{"compound": "orthorhombic Hf1 O4 Sn1", "space_group": "Cmmm", "system": "at 5 GPa", "method": "GGA-PBEsol", "lattice parameter along the a axis [Å]": 6.710, "unit-cell parameter b [Å]": 6.764, "lattice constant c [Å]": 3.180, "mass density [g/cc]": 8.311, "mean nearest-neighbor separation [Å]": 2.054, "d_min(Hf–first shell) [Å]": 2.057}